{"formula": "copper(I) oxide (Cu₂O)", "sg": "Pn3̄m", "case": "Hᵢ, 0 charge state, point group D2d", "xc": "PBEsol at r2SCAN's lattice", "mean distance from H to 4 Cu neighbours (for the defect's H) [Å]": 1.817}